Simulation summary

Task: estimate the PBEsol+DMFT result for BaRu₂GeP (I4mm).
Answer: largest long-lived d-shell local moment in the paramagnetic state 0.070 μB, maximum instantaneous local moment of a d shell 1.439 μB and quasiparticle mass enhancement 1.115

Task: estimate the r2SCAN+D3(BJ) result for MgHfSiO5 (Cc).
Answer: volume per atom 12.1 Å3/atom

Task: estimate the WC result for TiNbMo₂O₆ (R3).
Answer: density of states within about 0.2 eV of the Fermi energy 0.636 states/eV per atom, degree of spin polarisation around E_F -23.52 % and maximum local spin moment 1.105 μB

Q: What does SevenNet-0 (machine-learned potential) give for ordered BaCdSi₀.₂₅Ge₀.₇₅ (I4mm)?
A: The frequency of the lowest Γ-point optical mode (negative values denote imaginary frequencies) is 29.45 cm^-1.

Q: What does DFT-LDA give for NiLi (Pm-3m)?
A: The density of states within about 0.2 eV of the Fermi energy is 0.728 states/eV per atom and the mean Fermi speed is 4.271 10⁵ m/s.

Q: What does AM05 give for Zr2TiCu (P4/mmm) (remark: without LO-TO splitting)?
A: The top zone-centre optical mode is 241 cm^-1.

Q: What does r2SCAN meta-GGA give for Ge₅SnS₅Te (P3m1) (remark: doubtful: it relaxed to a cell whose proportions differ from the given one's by over 8%)?
A: The K_0 is 17 GPa.

Q: What does HISS give for L12 Pt₃Ga (remark: without LO-TO splitting)?
A: The top zone-centre optical mode is 208 cm^-1.